First-principles data

hydroxylated (1̄11) surface of monoclinic ZrO₂, with 4.5 bridging OH groups per nm², tetrakis(dimethylamido)hafnium adsorbed on a full inhibitor layer of bis(dimethylamino)dimethylsilane (bound by SiMe2(NMe2)2 + H* → SiC4H12N* + C2H7N; 2.3 per nm²), less one molecule per cell,, 1.33 nm² cell; r²SCAN+rVV10; shortest N–Zr distance between the molecule and the surface (N in the molecule, Zr in the surface) 2.46 angstrom; shortest Hf–O distance between the molecule and the surface (Hf in the molecule, O in the surface) 2.28 angstrom; height of the precursor Hf atom above the topmost heavy atom of the undisturbed layer -0.8 angstrom; Bader net charge of the adsorbate 0.05 e